{"formula": "YBiSe", "sg": "P4/nmm", "case": "(100) surface, 6.3 Å film", "xc": "HSE", "work function φ [eV]": 4.58}